Simulation summary

When the reaction SiF3* → SiF2* + F* on Si-terminated tetragonal MoSi2(112) is calculated with rev-vdW-DF2 (remark: this method missed its lab check), the activation barrier relative to the adsorbed reactant is 0.39 eV.